Calculations on InGaAl2N4 (P3m1) (+3% uniaxial strain along [0001], other dimensions held) with GW (G0W0@PBE) yield a theoretical bandgap of 1.74 eV.

With PBEsol, we obtain for iron arsenic sulfide (FeAsS) (No. 14) (-2.25% biaxial strain in the (001) plane) a largest As–ligand distance in the first coordination shell of 2.374 Å and a lattice strain perpendicular to the (001) planes of 0.917 %.